Computed values

When hexagonal KAgTe (space group P63/mmc) is calculated with r2SCAN+rVV10, the D_calc is 4.96 g/cm³ and the E_compound − E_competing phases is -40 meV per atom. We ran r2SCAN on monoclinic Ca2C3 (space group C2/m) and found that its D_calc is 2.65 g/cm³, its E_compound − E_competing phases is -147 meV per atom and its cohesive energy of the solid is 5.68 eV atom⁻¹. When rhombohedral RbYS2 (space group R-3m) is calculated with r2SCAN, the D_calc is 3.61 g/cm³, the E_compound − E_competing phases is -200 meV per atom and the cohesive energy of the solid is 4.85 eV atom⁻¹. We ran r2SCAN on Pt5HgAs (space group P4/mmm) and found that its D_calc is 17.93 g/cm³, its E_compound − E_competing phases is 23 meV per atom, its cohesive energy of the solid is 4.67 eV atom⁻¹ and its DOS at EF is 0.39 per eV per atom. We ran r2SCAN+rVV10 on Pd4Ga3Si (space group R3) and found that its D_calc is 9.55 g/cm³, its E_compound − E_competing phases is 6 meV per atom, its cohesive energy of the solid is 4.58 eV atom⁻¹ and its DOS at EF is 0.19 per eV per atom. We ran r2SCAN on rhombohedral Th3P2N2 (space group R-3m) and found that its D_calc is 8.61 g/cm³, its E_compound − E_competing phases is -83 meV per atom and its cohesive energy of the solid is 6.74 eV atom⁻¹. We ran r2SCAN on PbTeO3 (space group P41) and found that its D_calc is 7.37 g/cm³, its E_compound − E_competing phases is -10 meV per atom and its cohesive energy of the solid is 3.94 eV atom⁻¹. Experiment gives PbTeO3 (plumbotellurite) a density of 7.16 g/cm³ (X-ray). When cubic LiV2Os (space group F-43m) is calculated with r2SCAN, the D_calc is 9.55 g/cm³, the E_compound − E_competing phases is 392 meV per atom, the cohesive energy of the solid is 4.69 eV atom⁻¹ and the DOS at EF is 0.87 per eV per atom. When orthorhombic KTlCl (space group Cmcm) is calculated with r2SCAN+rVV10, the D_calc is 4.94 g/cm³, the E_compound − E_competing phases is 101 meV per atom, the cohesive energy of the solid is 2.95 eV atom⁻¹ and the DOS at EF is 0.25 per eV per atom. We ran PBEsol on trigonal PdTe5 (space group P-3m1) and found that its D_calc is 7.56 g/cm³ and its DOS at EF is 0.45 per eV per atom. When TlCrS2 (space group R3m) is calculated with r2SCAN, the D_calc is 6.42 g/cm³, the E_compound − E_competing phases is 10 meV per atom and the cohesive energy of the solid is 3.71 eV atom⁻¹. We ran r2SCAN on Sr2B2O5 (space group C2/c) and found that its D_calc is 4.80 g/cm³ and its cohesive energy of the solid is 6.17 eV atom⁻¹. We ran r2SCAN on GeB4O7 (space group Pmn21) and found that its D_calc is 3.81 g/cm³, its E_compound − E_competing phases is 33 meV per atom and its cohesive energy of the solid is 6.36 eV atom⁻¹. We ran PBEsol on trigonal SrLa4Ti4O15 (space group P-3c1) and found that its D_calc is 6.20 g/cm³. We ran r2SCAN+rVV10 on TlBiTe2 (space group R-3m) and found that its D_calc is 7.97 g/cm³, its E_compound − E_competing phases is -39 meV per atom and its cohesive energy of the solid is 2.80 eV atom⁻¹. As measured, it has a density of 8.06 g/cm³. We ran r2SCAN+rVV10 on rhombohedral Lu2CI2 (space group R-3m) and found that its D_calc is 8.11 g/cm³, its E_compound − E_competing phases is -56 meV per atom and its cohesive energy of the solid is 5.13 eV atom⁻¹. When orthorhombic ZnI2 (space group C222) is calculated with r2SCAN+rVV10, the D_calc is 4.91 g/cm³ and the cohesive energy of the solid is 2.20 eV atom⁻¹. In experiments on ZnI2 (I41/acd), the cohesive energy is 1.91 eV per atom (heats of formation). In experiments on ZnI2 (phase not stated), the density is 4.74 g/cm³ (hexagonal). We ran r2SCAN+rVV10 on cubic Rb2NaAlCl6 (space group Fm-3m) and found that its D_calc is 2.87 g/cm³, its E_compound − E_competing phases is -5 meV per atom and its cohesive energy of the solid is 3.59 eV atom⁻¹. When CaCd2Sb2 (space group P63/mmc) is calculated with r2SCAN+rVV10, the D_calc is 5.82 g/cm³ and the cohesive energy of the solid is 2.61 eV atom⁻¹. We ran PBE on cubic Li2IrAl (space group Fm-3m) and found that its D_calc is 7.61 g/cm³, its E_compound − E_competing phases is 255 meV per atom, its cohesive energy of the solid is 3.71 eV atom⁻¹ and its DOS at EF is 0.28 per eV per atom. When LiNO3 (space group R-3c) is calculated with r2SCAN+rVV10, the D_calc is 2.49 g/cm³, the E_compound − E_competing phases is -278 meV per atom and the cohesive energy of the solid is 4.08 eV atom⁻¹. In experiments on it, the density is 2.38 g/cm³ (298 K). When CsNb9Se18 (space group P-3m1) is calculated with r2SCAN, the D_calc is 4.17 g/cm³, the E_compound − E_competing phases is 68 meV per atom, the cohesive energy of the solid is 4.72 eV atom⁻¹ and the DOS at EF is 0.28 per eV per atom. We ran r2SCAN on orthorhombic YRhB2 (space group Pnma) and found that its D_calc is 7.06 g/cm³, its E_compound − E_competing phases is -32 meV per atom, its cohesive energy of the solid is 6.26 eV atom⁻¹ and its DOS at EF is 0.09 per eV per atom. We ran r2SCAN on monoclinic RbK(IO3)2 (space group P21/c) and found that its D_calc is 3.99 g/cm³, its E_compound − E_competing phases is 47 meV per atom and its cohesive energy of the solid is 3.07 eV atom⁻¹.